Simulation summary

Compound	Symmetry	Theory	Electron effective mass [m_e]
Bi4Li2Mg2Sr3	P-3m1	r2SCAN+rVV10	0.34